formula; symmetry; method; energy of mixing from TaNiCu4 and TaNiCo4 in the F-43m structure [meV/atom]; Poisson's ratio (Hill average); longitudinal speed of sound in a polycrystal [km/s]; transverse speed of sound in a polycrystal [km/s]; elastic Debye temperature [K]
Cu2Co2NiTa; Imm2, no. 44; PBEsol; 46.89; 0.310; 5.569; 2.921; 427.7